formula  case  method  remark  net Bader charge of the calcium atom under attack [e]  Bader charge q(O) of the leaving atom [e]  net atomic charge of the molecule's F from Bader analysis [e]  QTAIM charge of the transferred H atom [e]
amorphous CaMgSi2O6  reaction Ca-O + HF → Ca-F + H-O of one molecule with one Ca-O bond, at one 2.45 Å bond picked for a low product, with the attacked Ca bonded to 5 O, and the leaving O to 1 Si, 1 Mg and 1 Ca at angles of 98° and 137° to the bond, in the product  r²SCAN+rVV10  a learned potential made the glass; other bonds change too; the molecule falls apart with no barrier  1.64  -1.52  -0.86  0.68